First-principles data

With r2SCAN with HSE06's shift, we obtain for melt-quenched amorphous germanium-arsenic-sulfur (9 at.% Ge, 19 at.% As and 72 at.% S) (remark: a learned potential made the glass; this method failed a lab check: Tauc gap, between like materials) a computed E_Tauc of 2.409 eV. Calculations on melt-quenched amorphous IGTO (In:Sn:Ga = 77:17:6) with r2SCAN+rVV10 (remark: a learned potential made the glass) yield a density ρ of 6.805 g/cm³, an elastic modulus (E) of 108.045 GPa, an avg. CN of cations of 5.667, a mean bond length ⟨d⟩ of 2.134 Å and a formation energy relative to the pure elements of -1.796 eV atom⁻¹. Calculations on amorphous iron-cobalt-boron (70 at.% Fe, 18 at.% Co and 12 at.% B) with r²SCAN (remark: a learned potential made the glass; this method failed its lab check) yield a vibrational thermal conductivity κ_vib (300 K) of 1 W/m-K. Calculations on melt-quenched amorphous ITZO (In:Sn:Zn = 37:34:29) with r2SCAN+rVV10 (remark: a learned potential made the glass; this method failed its lab check; its conductivities tend to be low) yield a thermal conductivity at 100 K from Allen-Feldman theory of 0.444 W/m-K, a thermal conductivity at 150 K from Allen-Feldman theory of 0.583 W/m-K, a thermal conductivity at 200 K from Allen-Feldman theory of 0.680 W/m-K, a thermal conductivity at 250 K from Allen-Feldman theory of 0.747 W/m-K, a thermal conductivity at 400 K from Allen-Feldman theory of 0.849 W/m-K and a thermal conductivity at 500 K from Allen-Feldman theory of 0.879 W/m-K. With r2SCAN+rVV10, we obtain for amorphous C56Si26H18 at 2.434 g/cm³ (remark: a learned potential made the glass; this method failed its lab check; its conductivities tend to be low) a thermal conductivity at 600 K from Allen-Feldman theory of 1.21 W/m-K. Calculations on melt-quenched amorphous germanium-antimony-tellurium-selenium (12 at.% Ge, 21 at.% Sb, 17 at.% Te and 50 at.% Se) with r2SCAN with HSE06's shift (remark: a learned potential made the glass) yield a refractive index (1550 nm) of 3.231. With r2SCAN+rVV10, we obtain for amorphous Sb39Se61 (remark: a learned potential made the glass) a density ρ of 5.224 g/cm³, an elastic modulus (E) of 18.993 GPa, a mean bond length ⟨d⟩ of 2.648 Å and a formation energy relative to the pure elements of -0.184 eV atom⁻¹. Calculations on amorphous Al2O3 with r2SCAN+rVV10 (remark: a learned potential made the glass) yield an ion-clamped dielectric constant of 2.80 and a static dielectric constant of 8.46.